Calculated properties

a supported Ni_5 cluster on bare NiAl(110) (lowest in energy among the flat-lying isomers) was studied in r2SCAN+rVV10, where its shortest Ni-Ni distance within the cluster equals 2.31 Å, its shortest distance to a surface Al atom equals 2.27 Å, its net Bader charge on the cluster equals -2.12 e, its net Hirshfeld spin moment on the cluster equals 3.5 μB and its adhesion energy against the free cluster frozen in this shape (positive if bound) equals 10.52 eV. a 5-atom Ni cluster on Rh(111) (lowest heaped or upright form) was studied in DFT (PBEsol), where its shortest Ni-Ni distance within the cluster equals 2.30 Å, its shortest distance to a surface Rh atom equals 2.37 Å, its net Bader charge on the cluster equals 0.48 e, its net Hirshfeld spin moment on the cluster equals 3.6 μB and its adhesion energy against the free cluster frozen in this shape (positive if bound) equals 10.18 eV.